| formula | space group | theory | calculated smallest valence-to-conduction band gap at the same k-point [eV] |
|---|---|---|---|
| trigonal BeZnS2 | P3m1, #156 | HSE | 4.353 |